An O atom (in Cl3H2HfO3Zr; bonded to H and Zr; accepting an H bond from O) of the adsorbed product of the step Zr-O-H* + HfCl4 → Zr-O-HfCl3* + HCl (earlier: ZrCl4 binds at O-H and loses Cl as HCl, then H2O replaces the grafted group's Cl with OH, releasing HCl (three times)) on α-cristobalite SiO2(101) with 4.9 single silanols per nm² (coverage 0.61 per nm²) was studied in HSE06 ΔSCF on r2SCAN+rVV10 geometries (remark: not checked against measurements; the product may have lower forms), where its O 1s binding energy shift relative to O bonded to 2 H in gas-phase H$_2$O equals -1.81 eV.
Within r2SCAN-D4//ωB97X-D3(BJ), the ionizing electron–Pt(CO)$_2$(NH$_3$) collision in the gas phase that yields the Pt(CO)$_2$ cation, a neutral NH$_3$ fragment and 2 free electrons (remark: not checked against measurements) is found to have a thermochemical reaction threshold ΔE(0 K) of 9.89 eV.
Within transition-state theory on optB88-vdW//r2SCAN+rVV10, the reaction O-H* + Hf(MeCp)2Me2 → O-Hf(MeCp)2Me* + CH4 (Hf(MeCp)2Me2 = dimethylbis(methylcyclopentadienyl)hafnium) at a full inhibitor layer of aniline (bound by aniline + OH* → C6H6N* + H2O; 4.2 per nm²), less one molecule per cell, on amorphous HfO$_2$ surface with an OH density of 6.7 nm⁻² (1.19 nm² slab cell, gas phase at 10 Pa) (remark: not checked against measurements; a surface atom is drawn up, over an unknown barrier; an unconfirmed saddle; one patch of a glass that a learned potential made; with estimated vibrations) is found to have a log10 of the net turnover frequency in s⁻¹ at 150 °C, neglecting competing reactions of -15.2, a log10 of the net turnover frequency in s⁻¹ at 250 °C, neglecting competing reactions of -12.9 and a log10 of the net turnover frequency in s⁻¹ at 350 °C, neglecting competing reactions of -11.3.
the GeCl$_2$⁻ + NH$_3$⁺ ion-pair channel of gas-phase GeCl$_2$(NH$_3$) under electron impact was studied in ωB97M-V//ωB97X-D3(BJ) (remark: not checked against measurements), where its thermochemical reaction threshold ΔE(0 K) equals 9.54 eV.